| crystal | symmetry | system | theory | result |
|---|---|---|---|---|
| NaTiO$_5$As | Pna2$_1$, #33 | - | DFT-r2SCAN | energy of formation -2.3 eV/atom |
| Li3PtSi | R3m | - | DFT-PBE | volume 14 Å³/atom |
| ZnI$_2$·H$_2$O | P2$_1$, #4 | - | DFT-r2SCAN | density 3.65 g/cm³; energy above competing phases 29 meV/atom; cohesive energy 2.76 eV/atom |
| KAuSe | Cmcm | - | DFT-HSE06 | energy of formation -0.8 eV/atom |
| PdTeIBr | P$\bar{1}$, #2 | - | DFT-HSE06 | calculated band gap 0.8 eV |
| RuZr$_6$Sb$_2$ | P$\bar{6}$, #174 | - | DFT-r2SCAN | volume 22 Å³/atom |
| CuNa$_2$As | Cmcm, #63 | - | DFT-r2SCAN | volume 21 Å³/atom |
| CaTl$_2$S$_2$ | P$\bar{3}$m1, #164 | - | DD-RSH-CAM with spin-orbit coupling | calculated band gap 2.1 eV |
| TiPbS$_2$ | R$\bar{3}$m, #166 | - | DFT-PBEsol | phonon-limited resistivity at 300 K 28 μΩ cm |
| Ba2FeAuO5 | Pmmm | - | DFT-r2SCAN | energy of formation -1.9 eV/atom |
| Sc$_5$CsTe$_8$ | C2/m, #12 | spin polarisation off | r2SCAN+rVV10 | density 5.16 g/cm³; cohesive energy 4.48 eV/atom |
| LaAg2Sn2 | I4/mmm | - | DFT-r2SCAN | density 7.97 g/cm³; energy above competing phases 0 meV/atom; cohesive energy 3.71 eV/atom; states at Fermi level 0.25 per eV per atom |
| Ti$_2$AlLiN$_4$ | P2/m, #10 | - | DFT-r2SCAN | density 4.28 g/cm³; energy above competing phases 139 meV/atom; cohesive energy 5.69 eV/atom |
| K$_2$Dy$_3$O$_{10}$B$_3$ | Cm, #8 | - | DFT-r2SCAN | energy of formation -3.1 eV/atom |
| KPHF$_5$ | P4/nmm, #129 | - | DFT-r2SCAN | density 2.31 g/cm³; energy above competing phases 18 meV/atom; cohesive energy 3.93 eV/atom |
| HfCs$_2$Cl$_6$ | P6$_3$mc, #186 | - | DFT-r2SCAN | electronic permittivity by r2SCAN 2.82 |
| In$_4$Pt$_4$Mg | R$\bar{3}$m, #166 | - | DFT-r2SCAN | share of sunlight that a flat surface absorbs 31 %; plasmonic quality −ε1/ε2 at 633 nm 1.07; reflectance at 633 nm 71 %; transmittance of daylight through a film 10 nm thick 38 % |
| Si$_8$BAs | P1, #1 | compare: mixture | RPBE | volume in RPBE 19.17 Å³ per atom; formation energy in RPBE 0.012 eV per atom |
| Li$_8$Sb$_3$ | Immm, #71 | - | r2SCAN+rVV10 | energy of formation -0.7 eV/atom |
| SiCH2Br2 | Cc | - | r2SCAN+rVV10 | volume 19 Å³/atom |
| Ir$_3$Zr$_3$Hf$_2$H | P6$_3$/mcm, #193 | - | DFT-r2SCAN | net moment 0.0 μB/atom |
| BiKO$_2$ | C2/c, #15 | - | DFT-HSE06 | calculated least direct gap 2.62 eV |
| InNaI$_4$ | Pmn2$_1$, #31 | - | r2SCAN+rVV10 | energy of formation -0.9 eV/atom |
| RhPd2H2 | I4/mmm | - | DFT-r2SCAN | largest atomic moment 0.67 μB; magnetisation 0.28 T; size of the spin polarisation at Fermi level 48 %; lead of parallel spins over the best other order 18 meV per magnetic atom |
| InRhK$_2$H$_6$ | R3m, #160 | - | a calculation of effective masses (r2SCAN on HSE06's structure, without spin-orbit coupling) | distance from the holes' edge to the other spin's 0.00 eV; mean mass of the heavier carrier in r2SCAN 3.04 mₑ |
| K6Zn2O5 | I-42m | - | DFT-r2SCAN | volume 19 Å³/atom |
| MnZrGe | Pnma, #62 | - | DFT-r2SCAN | density 7.10 g/cm³; energy above competing phases 6 meV/atom; cohesive energy 4.97 eV/atom; states at Fermi level 0.26 per eV per atom |
| CaAl2ThO6 | Pmn21 | temperature: 300 | Boltzmann equation in PET-MAD, on a structure that the potential relaxed and DFT didn't | share of the lattice thermal conductivity that is tunnelling between modes at 300 K by the Boltzmann equation in a learned potential 18 %; share of the heat-carrying phonons' scattering that is by four-phonon collisions at 300 K by the Boltzmann equation in a learned potential 3 %; free path beyond which half of the heat is carried at 300 K by the Boltzmann equation in a learned potential 6.4 nm |
| BaCu2As2 | P-3m1 | - | DFT-r2SCAN | density 6.22 g/cm³; cohesive energy 3.59 eV/atom; states at Fermi level 0.791 per eV per atom |
| PtAc$_2$O$_2$ | I4/mmm, #139 | - | DFT-HSE06 | energy of formation -2.6 eV/atom |
| HCl | P4/nmm | - | r2SCAN+D4 | field gradient Vzz at Cl 31.92 10²¹ V/m²; asymmetry η of the gradient at Cl 0.00; quadrupole resonance frequency of ³⁵Cl 31.53 MHz; quadrupole coupling of ³⁵Cl 63.05 MHz |
| 2H delafossite CuYO$_2$ | - | - | DFT-r2SCAN | shear modulus 36 GPa; Young's modulus 99 GPa |